Calculated properties

Within LAK on r2SCAN geometries, an O atom (bonded to 1 In and 2 Ga; 3.22 Å from the defect) (the higher in coupling of 2 such) at interstitial H (charge -1; as H on metal; nearest metals Zn at 1.7 Å, In at 1.9 Å, Ga at 2.9 Å, In at 3.1 Å and Ga at 3.5 Å) in a-InGaZnO4 cooled at a rate of 270 × 10¹² K/s (remark: such values missed their lab check; a learned potential made the glass; usually not the lowest form at this charge; includes a lasting rearrangement of the glass) is found to have a ¹⁷O quadrupole coupling C_Q (eQV_zz/h) of 4.71 MHz.
Within DFT (r2SCAN), an O atom (bonded to 2 In and 2 Ga at 1.86 to 2.31 Å) in a-In-Ga-O (cation ratio In:Ga = 1:1) (defect-free, quenched sample 2) (remark: such values missed their lab check; a learned potential made the glass) is found to have a ¹⁷O quadrupole coupling C_Q (eQV_zz/h) of 2.66 MHz and a quadrupole asymmetry parameter η of 0.62.
Within DFT (r2SCAN), an O atom (bonded to 1 In and 3 Zn; 2.27 Å from the defect) at interstitial H (charge -1; as a hydroxyl; nearest metals Zn at 2.4 Å, Zn at 2.5 Å, In at 2.5 Å, Zn at 2.5 Å and In at 2.9 Å) in amorphous mixed oxide of indium, gallium and zinc in the atomic proportions 5:1:6 (remark: such values missed their lab check; a learned potential made the glass; metals trap two of the electrons, and in HSE06 such forms are almost never as stable as charge +1; includes a lasting rearrangement of the glass) is found to have a ¹⁷O quadrupole coupling C_Q (eQV_zz/h) of -1.70 MHz and a quadrupole asymmetry parameter η of 0.67.
An O atom (bonded to 3 Ga at 1.88 to 1.92 Å) in amorphous mixed oxide of indium, gallium and zinc in the atomic proportions 4:2:3 (defect-free, quenched sample 4) was studied in r2SCAN with semicore states (remark: such values missed their lab check; a learned potential made the glass), where its ¹⁷O quadrupole coupling C_Q (eQV_zz/h) equals 5.51 MHz.
Within DFT (r2SCAN), an O atom (bonded to 3 In and 1 Ga; 3.65 Å from the defect) at interstitial H (charge +1; as a hydroxyl; nearest metals In at 2.7 Å, In at 2.7 Å, In at 2.8 Å, In at 3.2 Å and Ga at 3.4 Å) in amorphous mixed oxide of indium, gallium and zinc in the atomic proportions 2:1:1 (remark: such values missed their lab check; a learned potential made the glass) is found to have a ¹⁷O quadrupole coupling C_Q (eQV_zz/h) of 1.98 MHz and a quadrupole asymmetry parameter η of 0.78.
Within r2SCAN with semicore states, an O atom (bonded to 3 Ga and 1 Zn at 1.85 to 2.12 Å) in amorphous mixed oxide of indium, gallium and zinc in the atomic proportions 1:3:2 (defect-free, quenched sample 3) (remark: such values missed their lab check; a learned potential made the glass) is found to have a ¹⁷O quadrupole coupling C_Q (eQV_zz/h) of 2.70 MHz.
Within DFT (r2SCAN), an O atom (bonded to 2 In and 2 Zn; 3.01 Å from the defect) at an O vacancy holding two H (charge 0; as two H on metals; the missing O was bonded to 3 In; nearest metals In at 2.0 Å, In at 2.3 Å, In at 2.8 Å, Zn at 3.5 Å and Zn at 3.6 Å) in a-In-Zn-O (cation ratio In:Zn = 1:5) (remark: such values missed their lab check; a learned potential made the glass) is found to have a ¹⁷O quadrupole coupling C_Q (eQV_zz/h) of 1.03 MHz and a quadrupole asymmetry parameter η of 0.87.